First-principles data

α-Ta5Si3 [I4/mcm, #140], +2.4% biaxial strain parallel to (001) / PBEsol / out-of-plane strain normal to (001): -1.738 %
tetragonal TiBaO3 [P4mm, #99], +1% biaxial strain parallel to (001) / PBE / out-of-plane strain normal to (001): -1.631 %
cristobalite-like BPO4, -1.6% biaxial strain parallel to (001) / PBEsol / out-of-plane strain normal to (001): 0.885 %
WSe3 [P4/ncc, #130], -3% biaxial strain parallel to (001) / PBE+D3(BJ) / out-of-plane strain normal to (001): 4.233 %
CuAu-I ordered In0.5Ga0.5As [P-4m2, #115], +1.5% biaxial strain parallel to (001) / PBE / out-of-plane strain normal to (001): -1.438 %
ordered MnSe0.25Te0.75 [P4mm, #99], -1% biaxial strain parallel to (001) / rev-vdW-DF2 / out-of-plane strain normal to (001): 0.848 %
WTaC2 [P4/mmm, #123], +1.5% biaxial strain parallel to (001) / PBEsol / out-of-plane strain normal to (001): -0.495 %
Fe2PdNi [P4/mmm], +1.5% biaxial strain in the (001) plane / PBEsol / out-of-plane strain normal to (001): -1.465 %